Calculations on MgScAlO4 (Imma) with LDA (remark: doubtful: it includes the strain energy of another functional's geometry) yield a mixing energy relative to MgAl2O4 and MgSc2O4 in the Fd-3m structure of 47.93 meV/atom.
With LAK, we obtain for Mg2ScAl3O8 (R-3m) (remark: doubtful: it includes the strain energy of another functional's geometry) a mixing energy relative to MgAl2O4 and MgSc2O4 in the Fd-3m structure of 44.71 meV/atom.